Calculations on the rupture of the Si–N linkage of Si(NH2)3–NH2 (a molecular model of silicon nitride) by H3PO4 and H3O⁺ acting together in water (with 3 extra waters treated explicitly, 1 mol L⁻¹ preassembled etchant, via an associative path other than the lowest path identified) with PBE0-D3(BJ)/SMD//B3LYP-D4 (remark: this method missed its lab check; ωB97M-V's Si-N barriers are far below those from measured etch rates) yield a Gibbs free energy of activation ΔG‡ at 25 °C for the greatest climb from the reactants or any previously reached minimum of 70.9 kJ mol⁻¹.
Calculations on Be incorporated on the Ga sublattice neighboring Zn incorporated on the Ga sublattice (Be_{Ga}–Zn_{Ga}) in wurtzite gallium(III) nitride (total spin moment of 1 μB in the -1 charge state and 0 μB in the -2 charge state) with HISS + one-dimensional multiphonon theory with HSE06 coupling (remark: the pair isn't bound at some charges; such values missed their lab check badly, and real capture can be far faster) yield an electron capture cross-section σn at 300 K via direct multiphonon emission, defect charge q = -1 before capture of 1.5e-23 cm².
With DD-PBE0 on HSE06 geometries, we obtain for Ag on Si's site in diamond cubic Si (Fd-3m) (charge +1, spin 1, about Cs symmetry, nucleus: Si with 3 Si at 2.33 to 2.36 Å and 1 Ag at 2.47 Å, 4.12 Å from the atom with the most spin, mean of 2 alike) (remark: the ground state is unsure; the isotropic part lacks core polarization) an isotropic hyperfine interaction with the ²⁹Si nucleus of -36.4 MHz and an axial component b of the ²⁹Si hyperfine tensor (A∥ = a + 2b) of -15.1 MHz.
With r²SCAN, we obtain for an O atom (bonded to 4 Zn; 3.41 Å from the defect) at an O vacancy (charge +2; the missing O was bonded to 1 In and 3 Zn; nearest metals Zn at 2.0 Å, Zn at 2.2 Å, Zn at 2.5 Å, In at 2.6 Å and In at 3.3 Å) in amorphous In-Zn-O with In:Zn = 1:5 (remark: not checked against measurements; a learned potential made the glass; without the cell's charged background, about 0.2 eV higher per unit of positive charge; with the core hole its sign may differ) an initial-state O 1s binding energy relative to the average for oxygen in the defect-free film of 0.52 eV and a defect-induced initial-state shift in the O 1s binding energy of the same atom of 0.38 eV.
With LAK on r²SCAN geometries, we obtain for an O atom (bonded to 4 In; 2.71 Å from the defect) at an O vacancy holding two H (charge 0; as two H on metals; the missing O was bonded to 2 In and 1 Ga; nearest metals In at 1.8 Å, In at 2.1 Å, Ga at 2.9 Å, In at 3.2 Å and In at 3.5 Å) in In-Ga-Zn oxide (amorphous, 10:1:1 metal atomic ratio) (remark: such values missed their lab check; a learned potential made the glass) an electric quadrupole coupling constant C_Q of the O-17 nucleus of -2.09 MHz.
Calculations on SiCl2SiCl3* → SiCl3* + SiCl2* on Si-terminated Mo5Si3(110) with RPBE//rev-vdW-DF2 (remark: not checked against measurements) yield a ΔEr (each adsorbed species calculated separately) of -0.84 eV.
With r²SCAN, we obtain for Re incorporated on the Al sublattice (Re_{Al}) in Ti2AlN (P63/mmc, no. 194) a Bader charge on Re of -2.86 e, a magnetic moment on the Re atom of 0 μB, a relaxation volume ΔV_rel of -2.0 Å³, a minimum Re-Ti distance of 2.79 Å and a minimum Re-Al distance of 2.91 Å.
Calculations on antipolar ZrO2 (Pbca, No. 61) with 3.12% N occupancy of the anion positions and 1.56% of the O positions unoccupied to compensate (Zr32O61N2 cell, energetically most favorable orientation of this phase when held to the polar phase's (111) plane at -2% equibiaxial strain) with HSE06 on r²SCAN+rVV10 geometries (remark: not checked against measurements) yield an energy relative to the polar orthorhombic Pca2_1 film of -7.1 meV per formula unit.
With binary-encounter-Bethe (BEB) theory on G0W0 levels//ωB97X-D3(BJ), we obtain for gaseous TeO2Cl2 (name: dichlorodioxotellurium) (remark: not checked against measurements) an electron-impact total ionization cross section (TICS) at 100 eV of 12.8 Å², an electron-impact total ionization cross section (TICS) at 200 eV of 10.4 Å², an electron-impact total ionization cross section (TICS) at 500 eV of 6.15 Å² and an electron-impact total ionization cross section (TICS) at 1000 eV of 3.74 Å².
With LAK on r²SCAN geometries, we obtain for a metal with a share of the trapped electrons at an O vacancy holding one H (charge -1; with two electrons trapped on metals) in In-Ga-Zn oxide (amorphous, 5:1:3 metal atomic ratio) (remark: such values missed their lab check, which had only other elements; a learned potential made the glass; most sites may ionize in a larger cell; most sites are probably less stable than at charge +1) a mean magnitude of the ¹¹⁵In quadrupolar coupling constant C_Q over 30 sites where that atom is In of 257 MHz, a min abs(C_Q) for ¹¹⁵In over 30 sites where that atom is In of 82 MHz, a max abs(C_Q) for ¹¹⁵In over 30 sites where that atom is In of 431 MHz, a variability (1 SD) in the magnitude of the ¹¹⁵In QCC (C_Q) across 30 In-occupied sites of 88 MHz, a mean abs(C_Q) of ¹¹⁵In bonded to 4 O (20 sites) of 245 MHz and a mean abs(C_Q) of ¹¹⁵In bonded to 5 O (6 sites) of 203 MHz.
Calculations on the reaction Al-O + HBr → Al-Br + H-O of one molecule with one Al-O bond in amorphous Al2SiO5 (at one 1.92 Å bond picked for a low transition state and for a low product, with the attacked Al bonded to 5 O, and the leaving O to 3 Al at angles of 124° and 127° to the bond, in the product) with r²SCAN+rVV10 (remark: a learned potential made the glass; other bonds change too) yield a d(Al–O) between the attacked and leaving atoms of 2.86 Å, a r(Al_attacked–Br_molecule) of 2.44 Å, a distance between the attacking molecule's bromine and the transferring hydrogen of 2.02 Å and a distance d(O–H) between the leaving and transferred atoms of 1.00 Å.
Calculations on a free-standing 1.12 nm thick (101) film of CuAl2 (I4/mcm) (18 atomic layers, both faces Al-terminated and cut 0.34 Å above the next Cu layer, with 4.3 H atoms/nm² adsorbed in an ordered layer on the top face) with r²SCAN yield an adsorbate height h_H measured from the film's topmost atom of 1.10 Å, a d_min(H_ads–Cu) of 1.69 Å and a d_min(H_ads–Al) of 1.72 Å.
With HSE06, we obtain for Cu on Zn's site next to interstitial H in wurtzite ZnO (P63mc) (net spin 1 μB at charge +1 and 0 μB at charge 0) (remark: such energies were too low in their lab check) a Franck-Condon photoionization energy for electron release from charge 0 of 1.81 eV and a vertical emission energy for radiative capture of a hole by the defect in charge state 0 of 0.74 eV.
With rev-vdW-DF2, we obtain for an ordered monolayer of the amine C6H7N (R-NH2 → RNH2*, R = phenyl) on bare Ir(111) (5.24 molecules per nm², 2 per cell) (remark: not checked against measurements) a Φ_bare of 5.79 eV.
With r²SCAN, we obtain for dimolybdenum carbide (Pbcn, no. 60) (ζ-Fe2N-type structure (a < c < b), uniaxial tension along [100], other stresses relaxed) a length of the most stretched Mo–C bond at 12.5% tensile strain of 2.150 Å, a length of the most stretched Mo–C bond at 13.8% tensile strain of 2.156 Å, a length of the most stretched Mo–C bond at 15% tensile strain of 2.163 Å, a length of the most stretched Mo–C bond at 15.3% tensile strain of 2.166 Å, a length of the most stretched Mo–C bond at 15.6% tensile strain of 2.168 Å and a length of the most stretched Mo–C bond at 16.2% tensile strain of 2.171 Å.
With r²SCAN, we obtain for a regular As–As bond carrying 2 additional H atoms, near the Al2O3/As-terminated GaAs(001) interface (1.0 Å deep in GaAs, interface 1, top As-terminated GaAs(001)/Al2O3 interface) (remark: one site in one model; one charge is only metastable; the same calculation in HSE06 missed its lab check) a (+1/0) charge transition level above the VBM of GaAs of -0.59 eV.